First-principles data

Q: What does ωB97M-V/SMD//B3LYP-D4 give for the AlCl2(H2O)-OAl(OH)2(H2O) cluster model of Al2O3 in the second intermediate state of aluminum–oxygen bond scission by HF2⁻ in water (3 further explicit waters, etchant at 1 mol/L, a path on which the metal first binds the new group; at this point: with the bond whole and a new group other than water on the metal)?
A: The Wiberg bond index (WBI) for the Al-O bond to the departing group is 0.35, the IAO atomic charge at the Al centre is 1.24 e and the q_IAO(leaving O) is -0.89 e.